Simulation summary

mercury zinc telluride HgZnTe2 in P63mc, #186
functional: PBEsol
Hill-averaged shear modulus GH: 17.39 GPa
Young's modulus (Voigt–Reuss–Hill average): 46.18 GPa
elastic modulus C11: 67.40 GPa
elastic modulus C12: 34.96 GPa
elastic modulus C13: 29.03 GPa
elastic modulus C33: 81.49 GPa